Computed values

- tetragonal LaYSc2O6 in P4/mmm, No. 123: MACE-MPA-0 (machine-learned potential) (remark: without LO-TO splitting) highest phonon wavenumber at q = 0 (without LO–TO splitting) 796 cm^-1
- tetragonal Pb2SnSiAs4 in I-4, No. 82: MS0 (remark: doubtful: the gap is so narrow that the bands may be crossed or inverted) theoretical band gap 0.04 eV
- monoclinic CsGeH in P2_1/m, No. 11: HSE03 theoretical band gap 0.78 eV
- orthorhombic TiCoGe in Pnma, No. 62: DFT (PBEsol) D(E) averaged from about 0.4 eV below to about 0.4 eV above EF 0.769 states/eV per atom